Simulation summary

r2SCAN ΔSCF on r2SCAN+rVV10 geometries run on amorphous InGaZnO4 with 6.9 OH per nm², surface In atom (bonded to 5 O; 4.1 Å below the adsorbate-free surface's top heavy atom; one of 2 alike) beside the adsorbed product of the step O-H* + O-Mg(C5H5)* → (O)2Mg* + CpH (earlier: MgCp2 binds at O-H and loses Cp as CpH), coverage 0.86 per nm² (remark: its lab check passed, but had no case like this; one small patch, and a learned potential made the glass; the surface is metastable, as it has a lower form; its calibration, in a metal, may not carry over; the product may have lower forms) finished: In 3d5/2 XPS peak position on a binding-energy scale zeroed at the adsorbate-free surface's vacuum level and calibrated with one measured line = 448.95 eV
r2SCAN + spin-orbit coupling + Boltzmann transport with a constant relaxation time run on monoclinic C5Cl2La4 in C2/m, r2SCAN-relaxed structure, b < c < a (remark: the same calculation in r2SCAN missed its lab check on Hall coefficients for a constant mean free path) finished: ordinary Hall coefficient R0 in the weak-field limit at 295 K, averaged over directions (negative for electron-like carriers) = -8.22 ×10⁻¹⁰ m³/C
CCSD(T)//ωB97X-D3(BJ) run on gas-phase dissociation SiH3(tBu) → SiH3 + tBu (remark: not checked against measurements) finished: bond strength (BDE, 0 K) = 3.38 eV
HSE06 on r2SCAN geometries run on In2O3 (amorphous), In atom (with a share of the trapped electrons; neighbours O at 2.12, 2.16, 2.21, 2.35 and 2.63 Å; nearest metal In at 3.11 Å; 2.0 Å from the defect) at an O vacancy (charge 0; the missing O was bonded to 4 In; nearest metals In at 2.0 Å, In at 2.0 Å, In at 2.4 Å, In at 2.7 Å and In at 4.0 Å) (remark: such values missed their lab check, which had only other elements; a learned potential made the glass; it may ionize in a larger cell) finished: quadrupole coupling constant C_Q of ¹¹⁵In = -160 MHz, ηQ = 0.59
rev-vdW-DF2 run on HCHO(ads) → HCO(ads) + H(ads) on Ir(111) at a F precoverage of 13.6 nm⁻², simulation cell of 1.03 nm² in the surface plane (remark: this method missed its lab check on clean surfaces' barriers) finished: reaction barrier measured from the adsorbed reactant = 0.61 eV, Ea,rev (from separately adsorbed products) = 0.93 eV
transition-state theory on ωB97M-V//PBE0-D3(BJ) run on the gas-phase reaction W(NtBu)2(NMe2)2 + H2O → W(NtBu)2(NMe2)(OH) + HNMe2 (remark: not checked against measurements; the barrier from the reactants' complex may be much higher) finished: log10 k_eff (s⁻¹) per molecule at 100 Pa co-reactant pressure and 200 °C = -1.8, log10 k_eff (s⁻¹) per molecule at 100 Pa co-reactant pressure and 300 °C = -1.2, log10 k_eff (s⁻¹) per molecule at 100 Pa co-reactant pressure and 400 °C = -0.8
optB88-vdW on rev-vdW-DF2 geometries run on bare Au(111) substrate, ordered monolayer of the alkyne C10H18 (R-C≡CH → RCC* + ½ H2, R = octyl), coverage 3.92 molecules nm⁻², 2 per surface cell (remark: not checked against measurements; noisy by about 0.05 eV; without the herringbone reconstruction) finished: work function of the unfunctionalized surface = 5.51 eV
r2SCAN+rVV10 run on ZnCl2(s) in Pna21, etch reaction ZnCl2(s) + 2 CO(g) → ZnCl2(CO)2(g) finished: energy of the overall reaction per atom removed = 1.08 eV